First-principles data

[PBEsol on HSE06 geometries] 2H-aluminum nitride, Be_Al-Ge_Al, charge -1, spin 1/2, about Cs symmetry, nucleus: Ge with 4 N at 1.95 to 2.00 Å, part of the defect and with the most spin (remark: this charge is never the stable one; the sign means little, as η is near 1): ⁷³Ge quadrupolar coupling constant = -12.7 MHz
[r²SCAN+rVV10] Si(100)-(2×1), with one F on each dimer atom, Si atom (in C6H16NSi; bonded to 2 H and N, and to F of the surface) of reacted SiH3(NiPr2) (split into C6H16FNSi (with F from the slab, with no bond to the surface) and H (on Si)), coverage 0.85 per nm² (remark: other products may be lower): internuclear distance of the silicon-hydrogen bond = 1.47 Å, internuclear distance of the silicon-nitrogen bond = 1.70 Å, interatomic distance of the Si-F bond (adsorbate to substrate) = 1.63 Å, vertical distance above the highest heavy atom of the adsorbate-free surface = 1.6 Å
[r²SCAN ΔSCF on r²SCAN+rVV10 geometries] bare amorphous HfO2, surface O atom (bonded to H and 2 Hf; 0.5 Å below the adsorbate-free surface's top heavy atom) beside reacted HBr (split into Br (on Hf) and H (on O)), coverage 0.84 per nm² (remark: its lab check passed, but had no case like this; one small patch, and a learned potential made the glass; other products may be lower): O 1s core ionization energy (relative to the vacuum level of the surface with no adsorbate, calibrated using one experimental peak) = 537.18 eV, O 1s binding energy shift relative to the substrate peak = 1.57 eV, initial-state part of BE(O 1s) − BE(substrate O 1s) = 0.49 eV, ΔBE_final(O 1s) vs. substrate peak = 1.08 eV
[RPBE + harmonic transition-state theory on rescaled r²SCAN geometries and vibrations] vanadium disilicide (P6222, no. 180), diffusion of interstitial sulfur, on the way S takes a site of Si and pushes that atom out, in the fastest direction, within the (001) plane, under 1 bar of S2, as if the solution stayed dilute and no compound formed (remark: not checked against measurements; an unconverged hop may be higher; reaching this path from the most stable site may cost more): base-10 logarithm of the permeability in atoms per meter per second at 100 °C = -52.7, base-10 logarithm of the permeability in atoms per meter per second at 400 °C = -21.8, base-10 logarithm of the permeability in atoms per meter per second at 800 °C = -7.4
[r2SCAN meta-GGA] tantalum nitride (P-6m2, no. 187), (10-10) cleavage through a layer of interstitial C, WC-type structure, 2.95 C per nm² or 1 per 4 primitive cells of the plane, neutral cell, cut between atomic planes 1.70 Å apart, with N outermost on one side and Ta on the other (remark: not checked against measurements; r2SCAN probably overstates the clean faces' magnetism; the clean faces are a reconstruction, which may need heat to form): change in relaxed ideal work of fracture per C atom (energy at the new surface minus that in the bulk, negative if embrittling) = -2.68 eV, relaxed (W_sep − W_sep,pure)/W_sep,pure = -30.4 %, relaxed work of separation W_sep (both surfaces combined) = 2.90 J/m2
[r2SCAN meta-GGA] amorphous oxide with a metal composition of In:Ga:Zn = 1:1:2, O atom (bonded to 1 In and 3 Zn; 2.96 Å from the defect) at an O vacancy (charge +2; the missing O was bonded to 2 In and 1 Ga; nearest metals In at 2.3 Å, In at 2.3 Å, Ga at 3.2 Å, Ga at 3.3 Å and Ga at 3.3 Å) (remark: such values missed their lab check; a learned potential made the glass; includes a lasting rearrangement of the glass): ¹⁷O quadrupolar coupling constant C_Q = -3.37 MHz, electric field gradient asymmetry parameter = 0.53
[r²SCAN ΔSCF on r²SCAN+rVV10 geometries] 0.25 ML O(hcp)/Ru(0001)-(2×2), Ru atom (bonded to H and 5 C, and to O and 3 Ru of the surface) of intact adsorbed (benzene)(1,3-cyclohexadiene)ruthenium, coverage 0.99 per nm² (remark: not checked against measurements; partly dissociated, with a bond stretched by over 18%; at best metastable, as a reacted form is lower; less sure for a transition metal in a compound): core-level Ru 3d5/2 binding-energy shift (relative to Ru bonded to 10 C in gaseous Ru(C6H6)(chd), after adding the adsorbate-free surface's work function) = -0.46 eV, initial-state part of the Ru 3d5/2 shift (relative to Ru bonded to 10 C in gaseous Ru(C6H6)(chd), after adding the adsorbate-free surface's work function) = 2.01 eV, final-state (screening) part of the Ru 3d5/2 shift (relative to Ru bonded to 10 C in gaseous Ru(C6H6)(chd), after adding the adsorbate-free surface's work function) = -2.47 eV
[r2SCAN meta-GGA] Br segregant at the Σ3 (112)[1-10] STGB in bcc Mo, most stable site, one solute atom per 0.73 nm²: minimum Br-Mo distance from the solute = 2.65 Å, Bader charge of solute Br = -0.72 e, atomic volume of the Br solute (Voronoi) = 16.5 Å^3
[r2SCAN meta-GGA] Ia-3 phase of In2O3 with iodine incorporated at 2.08% of its oxygen sites (9.5×10²⁰ dopants per cm³), periodic array of neutral dopants, at the undoped r2SCAN lattice, no spin-orbit coupling (remark: the same calculation in HSE06 missed its lab check): calculated band-gap change ΔEg for jellium electron doping of the pure host to the same carrier concentration = -0.020 eV, optical bandgap increase of the undoped host with as many excess electrons in a homogeneous neutralizing background = 1.206 eV, optical mass of the pristine host at the same free-electron density with compensating jellium = 0.388 m₀, unscreened plasma energy ħω_p of the undoped host at the same electron density in jellium = 1.84 eV
[BEEF-vdW on rev-vdW-DF2 geometries] (0001) face of bare cobalt, ordered monolayer of the sulfonic acid C10H5F17O3S (R-SO3H → RSO3* + ½ H2, R = 1H,1H,2H,2H-perfluorodecyl), 3.81 molecules per nm², 2 per cell (remark: not checked against measurements): reaction energy per molecule relative to the uncoated surface and gas-phase molecules (negative = favorable) = -1.77 eV, work function of the bare surface = 5.14 eV
[r²SCAN with half a core hole] amorphous ternary oxide containing gallium and zinc in a mole ratio of 1 to 5, O atom (of a hydroxyl; neighbours Zn at 2.01 Å (which has 4 O), Zn at 2.05 Å (4 O), Zn at 2.16 Å (4 O); H at 1.002 Å; 1.0 Å from the defect) at interstitial H (charge +1; as a hydroxyl; nearest metals Zn at 2.3 Å, Zn at 2.3 Å, Zn at 2.4 Å, Zn at 2.6 Å and Zn at 2.9 Å), 1 eV broadening, energy scale calibrated to ZnO's measured peak (remark: such values missed their lab check; a learned potential made the glass): oxygen K-edge XAS onset (0.25 Mb cross-section threshold) = 533.72 eV, centroid energy of the O K-edge absorption spectrum between 528 and 548 eV = 539.90 eV, energy of the 1st of 3 peaks in the oxygen K-edge X-ray absorption spectrum = 536.0 eV, O K-edge absorption peak energy (2nd of 3 peaks) = 540.4 eV, energy position of peak 3 of 3 in the O K-edge absorption spectrum = 544.8 eV
[DD-PBE0 on HSE06 geometries] beta-gallium oxide, Ca_Ga-Ti_Ga, charge +1, spin 1/2, on the Ga site with 6 O at a mean 2.00 Å and the Ga site with 6 O at a mean 2.00 Å, about C1 symmetry, nucleus: Ga with 6 O at 1.93 to 2.07 Å, 2.07 Å from the atom with the most spin (remark: the isotropic part lacks core polarization): isotropic hf interaction constant a of ⁶⁹Ga = -43.2 MHz, ⁶⁹Ga anisotropic hyperfine parameter b (A∥ = a + 2b) = -0.55 MHz
[r2SCAN meta-GGA] zinc-blende GaAs (F-43m), Zr on Ga's site, net spin 0 μB at charge +1 and 1 μB at charge 0 (remark: such values missed their lab check): relaxation energy in charge state +1, from the equilibrium geometry of charge state 0 = 0.08 eV, Huang–Rhys factor in charge state +1, starting from the geometry of charge state 0 = 3.9, accepting-mode phonon energy ħΩ for charge state +1, along the +1/0 configuration coordinate = 18 meV, relaxation energy in charge state 0, from the equilibrium geometry of charge state +1 = 0.08 eV, Huang–Rhys factor in charge state 0, starting from the geometry of charge state +1 = 3.8, accepting-mode phonon energy ħΩ for charge state 0, along the +1/0 configuration coordinate = 18 meV
[r2SCAN meta-GGA] amorphous ternary oxide containing indium and gallium in a mole ratio of 1 to 1, In atom (bonded to 6 O; 3.83 Å from the defect) at an O vacancy holding one H (charge +1; as H on metal; the missing O was bonded to 1 In and 2 Ga; nearest metals Ga at 1.6 Å, In at 2.2 Å, Ga at 2.8 Å, In at 3.4 Å and Ga at 3.6 Å) (remark: not checked against measurements; a learned potential made the glass; includes a lasting rearrangement of the glass; without the cell's charged background, about 0.2 eV higher per unit of positive charge; with the core hole its sign may differ): initial-state In 1s core-level shift (CLS) from the mean In binding energy in the defect-free film = 0.33 eV, In 1s binding energy shift without final-state effects, relative to the same atom in the absence of the defect = 0.11 eV
[PBE0-D3(BJ)/SMD//B3LYP-D4] Si-Si bond-breaking attack of OH⁻(aq) on the SiH2(SiH3)-SiH3 cluster model of silicon, 4 further explicit waters, etchant at 1 mol/L, associative path (remark: this method missed its lab check): Gibbs free energy barrier at 25 °C (largest rise from the reactants or any preceding minimum) = 62.0 kJ/mol, per-bond log10 TST rate (rate in s⁻¹) for 1 M etchant at T = 25 °C = 1.9
[PBEsol on HSE06 geometries] 4H-silicon carbide (P63mc, no. 186), pair made of fluorine replacing carbon and vanadium replacing silicon, 4H polytype, charge +1, spin 3/2, on the hexagonal site of C and the quasi-cubic site of Si, about C1 symmetry, nucleus: Si with 4 C at 1.87 to 1.89 Å, 5.31 Å from the atom with the most spin (remark: this charge is never the stable one; a state with opposed spins is lower; the ground state is unsure): Voronoi spin population of the atom = 0.027 electrons
[rev-vdW-DF2] (001) face of bare monoclinic ZrO2, ordered monolayer of the thiol C6H6S (R-SH → RS* + H*, R = phenyl, H* on a surface anion) (remark: this kind of calculation missed its lab check): energetically most favourable coverage on a per-molecule basis, of 2.48 and 3.73 = 2.48 molecules/nm²
[r²SCAN+rVV10] hydroxylated rutile SnO2(110) at terminal and bridging OH coverages of 4.7 and 4.7 per nm², reaction O-ZnCl* + H2O → O-Zn(OH)* + HCl (co-reactant's ligand exchange; following O-H* + ZnCl2 → O-ZnCl* + HCl; the grafted Zn is bonded to one O and one OH of the surface), 1.29 nm² cell (remark: this method missed its lab check on barriers; a lower path may exist; no saddle was found; other bonds change too; sensitive to the slab's thickness): barrier height referenced to the adsorbed state = 1.96 eV
[DD-r²SCAN] rutile titanium dioxide, point defect Hg_Ti, net spin 1 μB at charge +1 and 0 μB at charge 0 (remark: one charge is never the lowest (negative U); depends on the cell's size; the host also self-traps holes; from an extrapolated curve; such barriers missed their lab check, and real ones can be far lower): classical hole capture barrier at charge 0 from the configuration coordinate diagram = 0.00 eV
[transition-state theory with Eckart tunneling on r²SCAN-D4//ωB97X-D3(BJ)] O + B(CH3)3 → OH + B(CH2)(CH3)2 (abstraction, gas phase): log₁₀[k∞(100 °C)/(cm³ molec⁻¹ s⁻¹)] = -9.3, log₁₀[k∞(200 °C)/(cm³ molec⁻¹ s⁻¹)] = -9.5, log₁₀[k∞(300 °C)/(cm³ molec⁻¹ s⁻¹)] = -9.7, log₁₀[k∞(400 °C)/(cm³ molec⁻¹ s⁻¹)] = -9.8
[r²SCAN+rVV10//rev-vdW-DF2] elementary step PtF6* + B* → PtF5* + BF* on Pt(111) (remark: the same calculation in rev-vdW-DF2 missed its lab check): ETS − EIS, with the reactants adsorbed separately as the initial state = 0.51 eV
[r2SCAN meta-GGA] amorphous ternary oxide containing gallium and zinc in a mole ratio of 1 to 1, O atom (bonded to 2 Ga and 1 Zn; 2.49 Å from the defect) at interstitial H (charge +1; as a hydroxyl; nearest metals Zn at 2.4 Å, Ga at 2.4 Å, Zn at 2.4 Å, Ga at 2.6 Å and Zn at 3.0 Å) (remark: not checked against measurements; a learned potential made the glass; without the cell's charged background, about 0.2 eV higher per unit of positive charge; with the core hole its sign may differ): initial-state O 1s core-level shift (CLS) from the mean O binding energy in the defect-free film = -0.08 eV, O 1s binding energy shift without final-state effects, relative to the same atom in the absence of the defect = 0.06 eV
[PBEsol on HSE06 geometries] amorphous Al2O3 film on amorphous SiO2, O vacancy with added H (charge -1; 1.4 Å into the amorphous Al2O3 from the interface; nearest its centre are H at 0.0 Å, Al at 1.7 Å and Al at 1.7 Å) in a stack (remark: atoms' shifts narrowly missed their lab check; one small model of the interface; includes a wider rearrangement of the stack): defect-induced Al 2p core-level binding energy shift (initial-state approximation, single atom at 1.7 Å from the defect centre, lower-valued of 2 groups there) = -0.26 eV, change in Al 2p binding energy on introducing the defect (initial-state model, single atom, higher in value of 2 kinds of site 1.7 Å from the defect centre) = 0.20 eV, defect-induced O 1s core-level binding-energy shift without final-state effects, for an individual atom 2.3 Å from the defect centre = 1.61 eV, defect-induced O 1s core-level binding-energy shift without final-state effects, for an individual atom 2.4 Å from the defect centre = -0.48 eV, average initial-state O 1s BE shift due to the defect for the 2 atoms in the lower-valued of 2 groups 2.5 Å from its center = 0.06 eV, change in O 1s binding energy on introducing the defect (initial-state model, single atom, higher in value of 2 kinds of site 2.5 Å from the defect centre) = 0.24 eV
[DFT (PBEsol)] perovskite SrHfO3 with 2 K on the Sr site and 1 O vacancy in 8 formula units, lowest arrangement found, stress-free, space group Pm, pseudocubic axes a ≤ b ≤ c (remark: the same calculation in PBEsol on the r2SCAN+rVV10 structure missed its lab check): ε∞ along a = 4.30, ε^∞_bb = 4.36, optical dielectric constant along the c axis = 4.28